{"compound": "a-SiO2 slab with 4.1 surface OH per nm²", "system": "reaction [C4H10O3P]* + Mo(CO)6 → [C4H10O3P]Mo(CO)5* + CO at a full inhibitor layer of butylphosphonic acid (bound by BuPO3H2 + OH* → PC4H10O3* + H2O; 3.4 per nm²), less one molecule per cell,, 1.45 nm² cell, gas at 10 Pa", "method": "transition-state theory on HSE06-D3(BJ)//r²SCAN+rVV10", "remark": "not checked against measurements; one patch of a glass that a learned potential made; the separated products may be too high; the slab has a lower form; with estimated vibrations", "E_a for desorption of the gaseous product (Arrhenius, 250 °C) [eV]": 0.10, "decadic logarithm of the rate constant for release of the gaseous product from the surface in s⁻¹ at 250 °C": 12.5}